TiB2 (P6/mmm), vacancy-mediated migration of Ru, substituting for Ti, as a complex with a vacant Ti site
functional: optB86b-vdW on r²SCAN geometries
remark: not checked against measurements; may not be converged with the cell's size
solute–vacancy binding energy (positive = attractive): 0.75 eV

TiAl3 (I4/mmm), vacancy-mediated migration of Au, substituting for Al, as a complex with a vacant Al site
functional: optB86b-vdW on r²SCAN geometries
remark: not checked against measurements; the host rearranges differently round the pair and the lone vacancy
solute–vacancy binding energy (positive = attractive): 0.42 eV

VN (P-6m2), vacancy-mediated migration of Cu, V-site substitutional–vacancy pair, vacancy also on the V site
functional: PBEsol on r²SCAN geometries
remark: not checked against measurements; a structure wasn't relaxed in its final electronic state
solute–vacancy binding energy (positive = attractive): 0.31 eV

Ta2C (P-3m1), vacancy-mediated migration of Co, substituting for Ta, as a complex with a vacant Ta site
functional: RPBE on r²SCAN geometries
remark: not checked against measurements
solute–vacancy binding energy (positive = attractive): 0.74 eV

W2C (P-31m), vacancy-mediated migration of Si, substituting for W, as a complex with a vacant W site
functional: optB86b-vdW on r²SCAN geometries
remark: not checked against measurements
solute–vacancy binding energy (positive = attractive): 0.97 eV

Al3Sc (Pm-3m), vacancy-mediated migration of Si, substituting for Al, as a complex with a vacant Al site
functional: optB86b-vdW on r²SCAN geometries
remark: not checked against measurements
solute–vacancy binding energy (positive = attractive): 0.18 eV

Ti5Si3 (P6_3/mcm), vacancy-mediated migration of Al, substituting for Ti, as a complex with a vacant Ti site
functional: PBEsol on r²SCAN geometries
remark: not checked against measurements
solute–vacancy binding energy (positive = attractive): 0.23 eV

NbN (P-6m2), vacancy-mediated migration of Ru, substituting for N, as a complex with a vacant N site
functional: optB86b-vdW on r²SCAN geometries
remark: not checked against measurements; may not be converged with the cell's size
solute–vacancy binding energy (positive = attractive): 1.85 eV

TiAlN2 (I4_1/amd), vacancy-mediated migration of Au, ordered alloy, substitutional on the N site, paired with a N vacancy
functional: r2SCAN meta-GGA
remark: not checked against measurements
solute–vacancy binding energy (positive = attractive): 1.31 eV

Ti (P63/mmc), Co migration by the vacancy mechanism, on Ti's site, paired with a vacancy of Ti
functional: PBEsol on r²SCAN geometries
remark: not checked against measurements
solute–vacancy binding energy (positive = attractive): 0.17 eV

NiAl (Pm-3m), vacancy-mediated migration of Na, substituting for Ni, as a complex with a vacant Ni site
functional: r2SCAN meta-GGA
remark: not checked against measurements
solute–vacancy binding energy (positive = attractive): 0.10 eV

Mo2N (I4_1/amd), vacancy-mediated migration of Co, substituting for Mo, as a complex with a vacant Mo site
functional: RPBE on r²SCAN geometries
remark: not checked against measurements; the host's order may not be its lowest; the perfect host can distort, which makes this less sure; the ideal crystal is unstable in this method; may not be converged with the cell's size
solute–vacancy binding energy (positive = attractive): -0.13 eV

Mo2C (Pbcn), vacancy-mediated migration of Cu, on the Mo site, paired with a V_Mo, axes a < c < b
functional: r2SCAN meta-GGA
remark: not checked against measurements
solute–vacancy binding energy (positive = attractive): 0.32 eV

ZrB2 (P6/mmm), vacancy-mediated migration of Al, substituting for Zr, as a complex with a vacant Zr site
functional: PBEsol on r²SCAN geometries
remark: not checked against measurements; may not be converged with the cell's size
solute–vacancy binding energy (positive = attractive): 0.03 eV

MoSi2 (I4/mmm), Au migration by the vacancy mechanism, on Mo's site, paired with a vacancy of Mo
functional: optB86b-vdW on r²SCAN geometries
remark: not checked against measurements; may not be converged with the cell's size
solute–vacancy binding energy (positive = attractive): 0.35 eV

TaN (P-6m2), vacancy-mediated migration of Co, substituting for Ta, as a complex with a vacant Ta site
functional: RPBE on r²SCAN geometries
remark: not checked against measurements
solute–vacancy binding energy (positive = attractive): 0.49 eV

CoSi2 (Fm-3m), vacancy-mediated migration of Ti, substituting for Co, as a complex with a vacant Co site
functional: r2SCAN meta-GGA
remark: not checked against measurements
solute–vacancy binding energy (positive = attractive): 1.37 eV

NbC (Fm-3m), Ru migration by the vacancy mechanism, on Nb's site, paired with a vacancy of Nb
functional: PBEsol on r²SCAN geometries
remark: not checked against measurements; the ideal crystal is unstable in this method
solute–vacancy binding energy (positive = attractive): 0.19 eV

MoP (P-6m2), vacancy-mediated migration of Al, substituting for Mo, as a complex with a vacant Mo site
functional: PBEsol on r²SCAN geometries
remark: not checked against measurements; a structure wasn't relaxed in its final electronic state
solute–vacancy binding energy (positive = attractive): 0.22 eV

Ta2N (P-31m), Au migration by the vacancy mechanism, on Ta's site, paired with a vacancy of Ta
functional: RPBE on r²SCAN geometries
remark: not checked against measurements
solute–vacancy binding energy (positive = attractive): 0.73 eV

Ti2N (P4_2/mnm), vacancy-mediated migration of Li, substituting for Ti, as a complex with a vacant Ti site
functional: RPBE on r²SCAN geometries
remark: not checked against measurements
solute–vacancy binding energy (positive = attractive): 0.24 eV

WSi2 (I4/mmm), vacancy-mediated migration of Pt, substituting for Si, as a complex with a vacant Si site
functional: optB86b-vdW on r²SCAN geometries
remark: not checked against measurements; may not be converged with the cell's size
solute–vacancy binding energy (positive = attractive): -0.08 eV

TiC (Fm-3m), vacancy-mediated migration of Co, substituting for Ti, as a complex with a vacant Ti site
functional: optB86b-vdW on r²SCAN geometries
remark: not checked against measurements
solute–vacancy binding energy (positive = attractive): 0.92 eV

Ti2AlC (P63/mmc), Ru migration by the vacancy mechanism, on Al's site, paired with a vacancy of Al
functional: PBEsol on r²SCAN geometries
remark: not checked against measurements
solute–vacancy binding energy (positive = attractive): 0.33 eV